Formula & Functional & Remark & CBO (InP − CuInSe$_{2}$) [eV] \\
\hline
InP(110) on CuInSe$_{2}$(110) & r2SCAN+rVV10 & this method missed its lab check & 0.53 \\